DFT results

| Crystal | Symmetry | System | Theory | Result |
|---|---|---|---|---|
| tetragonal Hf5Rh4Cu | P4/mmm | (110) surface, 9.2 Å slab | DFT (PBEsol) | density of states within about 0.2 eV of the Fermi energy 0.703 states/eV per atom |
| triclinic Cu2ZnSiSSe3 | P1 | neutral vacancy on the Cu sublattice, 40-atom simulation cell, with respect to the elemental phases | DFT (r2SCAN) | E_f 0.35 eV |
| tetragonal Ca3Cu4Ga4 | I-42m | In-on-Ga substitution, 1 out of 12 | hybrid DFT (HSE06) | density of states within about 0.4 eV of the Fermi energy 0.381 states/eV per atom |
| tetragonal Ti2W | I4/mmm | neutral Ti antisite on the W site, 27-atom simulation cell, Ti-rich chemical potentials | PET-MAD-S 1.6 (machine-learned potential) | E_f 0.40 eV |